DFT results

## Al2NP (space group P3m1, #156)
RPBE+D3 results
enthalpy of formation: -0.65 eV/atom

## BiNaTe2 (space group R-3m, #166)
SevenNet-0 (machine-learned potential) results
enthalpy of formation: -0.58 eV/atom